Calculated properties

crystal & functional & theoretical energy gap [eV] \\
\hline
YAH (yttrium orthoaluminate) & BLYP & 3.67 \\